compound	space group	system	theory	calculated band gap [eV]
ZnSn3O4	Amm2, orthorhombic	(001) plane strained biaxially by -3%	mBJ	1.2